| Compound | Space group | System | Theory | Result |
|---|---|---|---|---|
| LiMgPdSn-type MnFeCoGa | - | -0.75% biaxial strain in the (001) plane | DFT-r2SCAN | density 8.065 g/cm³; ⟨d_NN⟩ 2.522 Å; smallest first-neighbour distance of manganese 2.522 Å; longest Mn–X distance (X = first-shell neighbor) 2.522 Å; ε_⊥ (normal to the (001) plane) 3.922 % |
| In2BiS | P4/mmm | - | DFT-r2SCAN | density 7.298 g/cm³; ⟨d_NN⟩ 2.972 Å; unit-cell parameter a 4.245 Å; lattice constant c 5.944 Å; average distance from the S site to its 6 nearest neighbors 2.992 Å |
| Ta2Pd3Pt3 | Pmmm | - | DFT-r2SCAN | density 17.09 g/cm³; ⟨d_NN⟩ 2.771 Å; unit-cell parameter a 3.917 Å; unit cell dimension b 3.920 Å; lattice constant c 8.012 Å; average distance from the Ta site to its 12 nearest neighbors 2.792 Å |
| SrPtI6 | R-3m | - | r2SCAN+D3(BJ) | density 5.032 g/cm³; ⟨d_NN⟩ 2.773 Å; unit-cell parameter a 12.25 Å; lattice constant c 7.958 Å; mean distance between the I site and its first-shell neighbors 2.697 Å |
| VMo2Si3C6 | P3m1 | - | DFT-r2SCAN | density 4.900 g/cm³; ⟨d_NN⟩ 1.919 Å; unit-cell parameter a 3.126 Å; lattice constant c 15.98 Å; average distance from the V site to its 4 nearest neighbors 1.927 Å |
| K2Mn2STeSe | Cm | - | DFT-PBEsol | density 3.593 g/cm³; ⟨d_NN⟩ 2.636 Å; unit-cell parameter a 13.46 Å; unit cell dimension b 4.296 Å; lattice constant c 8.023 Å; interaxial angle β in the conventional cell 121.8 deg |
| Sn2Ge3Se5 | Immm | - | DFT-r2SCAN | density 5.833 g/cm³; ⟨d_NN⟩ 2.841 Å; unit-cell parameter a 4.074 Å; unit cell dimension b 5.794 Å; lattice constant c 20.51 Å; average distance from the Se site to its 6 nearest neighbors 2.894 Å |
| LaHfNbO6 | P312 | - | DFT-r2SCAN | density 6.559 g/cm³; ⟨d_NN⟩ 2.054 Å; unit-cell parameter a 5.382 Å; lattice constant c 5.110 Å; average distance from the Nb site to its 6 nearest neighbors 1.994 Å |